Calculated properties

At the HSE06 level, Nb3VNi4 [I4mm] shows a mean atomic volume of 13.6 Å3/atom.
At the PBEsol level, CaS<sub>3</sub> [P-42<sub>1</sub>m] shows a mean atomic volume of 19.3 Å3/atom.